Q: What does PBEsol give for In$_{5}$N$_{2}$P$_{2}$Sb (R3m)?
A: The formation enthalpy is 0.13 eV/atom.

Q: What does PBEsol give for InCuRhMg (Pmmm)?
A: The formation enthalpy is -0.28 eV/atom.

Task: estimate the LDA result for Ge2S3Se (Pm).
Answer: formation enthalpy -0.29 eV/atom

Q: What does r²SCAN give for Ga$_{3}$InAs$_{2}$Sb$_{2}$ (R3m)?
A: The formation enthalpy is -0.27 eV/atom.

Q: What does MACE-MPA-0 (machine-learned potential) give for Sn3Pb3Si4Ge2 (Cm)?
A: The formation enthalpy is 0.24 eV/atom.

Task: estimate the r2SCAN-L result for AlTi$_{4}$C$_{2}$S (P-6m2).
Answer: formation enthalpy -1.08 eV/atom

Task: estimate the HSE06 result for GaInSc$_{2}$O$_{6}$ (P-3m1).
Answer: formation enthalpy -2.60 eV/atom

Task: estimate the PET-OMat-S (machine-learned potential) result for SnLu$_{2}$Se (R-3m).
Answer: formation enthalpy -1.10 eV/atom